HSE06 predicts that ordered Cd0.5Zn0.5Te0.25Se0.75 (space group Fmm2) (remark: doubtful: it includes the strain energy of another functional's geometry) has a ΔH_mix relative to CdZnTe2 (P-4m2) and CdZnSe2 (P-4m2) of 10.83 meV per atom.